At the DFT (r2SCAN) level, LaAgAuGa2 (space group P4/nmm, tetragonal) shows a volume of 21.0 Å³/atom.
At the DFT-PBEsol level, Zn2OS (space group Pmmn, orthorhombic) shows a volume of 13.3 Å³/atom.
At the MACE-MPA-0 (machine-learned potential) level, CsGeO6Cl (space group P312, trigonal) (-1.6% axial strain in the [11-20] direction) shows a volume of 16.2 Å³/atom.
At the DFT (r2SCAN) level, Ag2CuAu9 (space group C2/m, monoclinic) ((100)-plane biaxial strain: -0.75%) shows a volume of 16.9 Å³/atom.